Calculated properties

low-density amorphous InGaZnO4 (5.53 g/cm³), In atom (neighbours O at 2.04, 2.06, 2.07 and 2.12 Å; nearest metal Zn at 3.31 Å; 2.55 Å from the defect) at an O vacancy (charge +2; the missing O was bonded to 3 In and 1 Ga; nearest metals Ga at 2.1 Å, In at 2.4 Å, In at 2.4 Å, In at 2.6 Å and In at 3.1 Å)
functional: HSE06 on r2SCAN geometries
remark: such values missed their lab check, which had only other elements; a learned potential made the glass; the sign means little, as η is near 1
QCC C_Q for In-115: -214 MHz
electric-field-gradient (EFG) asymmetry η: 0.95

monoclinic HfO2 in P21/c, F on O's site, charge 0, spin 1/2, on the O site with 3 Hf at a mean 2.08 Å, about C1 symmetry, nucleus: F with 3 Hf at 2.18 to 2.26 Å and 1 O at 2.48 Å, part of the defect, 2.21 Å from the atom with the most spin
functional: HSE06
N↑ − N↓ in the atom's Voronoi cell: 0.009 electrons
atomic p spin population ρ_p (PAW sphere): 0.001 electrons

acetic acid adsorbed on bare β-Si3N4(0001), coverage 0.67 per nm², reacted: split into C2H3O (on N and Si) and OH (on Si), 1 C-O bond opened
functional: RPBE-D3//r2SCAN+rVV10
remark: not checked against measurements; the surface is metastable, as it has a lower form; other products may be lower
adsorption energy of the reacted state relative to the gas-phase molecule (negative if exothermic): -5.20 eV

polar Pca2₁ phase of Hf0.5Zr0.5O2 with 3.12 cat.% Mg and compensating vacancies on 1.56% of O sites, biaxially strained (0%) (001) film, single Zr16Hf15MgO63 SQS, coherent polarization reversal by exchange of the polar and nonpolar spacer layers
functional: r2SCAN+rVV10
volume per cation at the transition state: 33.48 Å³
calculated band gap (at the transition state): 4.5 eV

a-SiO2 slab with 4.1 surface OH per nm², reaction [CHO2]* + MoO2Cl2 → Cl* + [CHO2]MoO2Cl at a full inhibitor layer of HCOOH (bound by HCOOH + OH* → CHO2* + H2O; 4.1 per nm²), less one molecule per cell,, at a gas pressure of 10 Pa, in a 1.45 nm² simulation cell
functional: transition-state theory on rev-vdW-DF2//r2SCAN+rVV10
remark: not checked against measurements; one patch of a glass that a learned potential made; the slab has a lower form; with estimated vibrations
log10 of the net turnover frequency in s⁻¹ at 250 °C, neglecting competing reactions: -9.0
log10 of the net turnover frequency in s⁻¹ at 400 °C, neglecting competing reactions: -7.2
log10 of the net turnover frequency in s⁻¹ at 550 °C, neglecting competing reactions: -6.0

pristine (0001) facet of α-phase Al2O3, surface Al atom (bonded to 3 O, and to Se of the adsorbate; 0.6 Å above the adsorbate-free surface's top heavy atom) beside reacted H2Se (split into HSe (on Al) and H (on O)), adsorbate coverage of 0.73 per nm²
functional: r2SCAN on r2SCAN+rVV10 geometries
remark: other products may be lower
Bader effective charge of aluminum in the ground state: 2.42 e
atoms-in-molecules (AIM) charge on Al with the core vacancy present and its charge counted: 2.61 e

cleavage of the Si–O bond by aqueous HF2⁻ in the Si(OH)3-OSiF3 cluster model of SiO2, with 3 extra explicit water molecules and 1 M etchant, via an associative route
functional: PBE0-D3(BJ)/SMD//B3LYP-D4
remark: this method missed its lab check
Gibbs free energy barrier at 25 °C (largest rise from the reactants or any preceding minimum): 33.5 kJ mol⁻¹
decadic logarithm of the Eyring–Polanyi rate per bond in s⁻¹ at 25 °C with etchant at 1 mol dm⁻³: 6.9

gas-phase reaction PH2(NHMe) → PH3 + HN=CH2
functional: ωB97M-V//PBE0-D3(BJ)
remark: not checked against measurements
298 K reaction enthalpy: 93.0 kJ mol⁻¹
reaction Gibbs energy, Δ_rG, at T = 298 K and p = 1 bar: 50 kJ mol⁻¹
reaction Gibbs energy, Δ_rG, at T = 500 K and p = 1 bar: 21 kJ mol⁻¹
reaction Gibbs energy, Δ_rG, at T = 700 K and p = 1 bar: -7 kJ mol⁻¹

CF3C(O)2CHC(O)O* fragmentation step giving CF3C(O)O* + CHC(O)O* on an Cu(111) slab
functional: r2SCAN+rVV10//rev-vdW-DF2
remark: the same calculation in rev-vdW-DF2 missed its lab check
E_a from the adsorbed reactant: 0.78 eV

O vacancy with extra NH, near the a-HfO2/a-InGa3Zn2O8 interface, z = 0.2 Å into amorphous HfO2, with z = 0 at interface 1
functional: TASK
remark: one site in one model; a metastable level in HSE06; the glass itself may hold the carrier; the passivant doesn't stay bonded at the defect; includes a wider rearrangement of the stack; the same calculation in HSE06 missed its lab check
(+2/+1) charge transition level above the VBM of amorphous InGa3Zn2O8: 2.65 eV

second transition state in the aqueous cleavage of the In-N bond of [In(OH)3-NH2]⁻ (a cluster model of InN in an alkali) by H3PO4, 3 further explicit waters, etchant at 1 mol/L, a path on which the metal first binds the new group; at this point: In-N breaks
functional: ωB97M-V/SMD//B3LYP-D4
Wiberg bond order between the central In and the leaving N: 0.09
IAO partial charge of the central In: 1.56 e
IAO atomic charge on the departing N atom: -0.84 e

the aqueous cleavage of the Si-N bond of Si(OH)3-NHSiH3 (a cluster model of silicon nitride) by acid hydrolysis with H3O⁺, 3 further explicit waters, etchant at 1 mol/L, associative path
functional: LC-ωPBE-D3(BJ)/SMD//B3LYP-D4
remark: this method missed its lab check; the change with temperature is unreliable; ωB97M-V's Si-N barriers are far below those from measured etch rates
decadic logarithm of the Eyring–Polanyi rate per bond in s⁻¹ at 80 °C with etchant at 1 mol dm⁻³: 4.1
decadic logarithm of the Eyring–Polanyi rate per bond in s⁻¹ at 160 °C with etchant at 1 mol dm⁻³: 3.7

OH⁻ formation from gaseous AlH2(OH) by electron-induced ion-pair dissociation, leaving AlH2⁺
functional: PBE0-D3(BJ)//ωB97X-D3(BJ)
remark: not checked against measurements
thermochemical threshold at 0 K: 10.93 eV

molybdenum disilicide in I4/mmm, free-standing [001] NW (diameter 1.02 nm), 48-atom Mo16Si32 repeat unit
functional: r²SCAN
N(E_F): 0.259 states/(eV atom)

(21-30) 180° domain wall in wurtzite Al0.333Ga0.667N, IDB* inversion domain boundary, kinks every 2½ unit cells, wall step by motion of these kinks, one realization of random disorder on 216 sites
functional: r2SCAN+rVV10
average bond length of Al in the domain interior: 1.892 Å
average bond length of Ga in the domain interior: 1.943 Å
mean bond length of Al at the wall: 1.887 Å
mean bond length of Ga at the wall: 1.936 Å

F-substituted Cl:Si(100)-(2×1) (6.8 F/nm² replacing Cl, originally one Cl per dimer atom), recoil ejection of SiF from the surface, whole SiF group kicked along the outward surface normal, 3 Si–Si bonds to the surface, group's Si atom 1.51 Å below the topmost atom, 1.18 nm² cell, 0 K
functional: r²SCAN
remark: this method missed its lab check on differences between elements' cohesive energies
unrelaxed removal energy of neutral SiF (all atoms fixed): 6.23 eV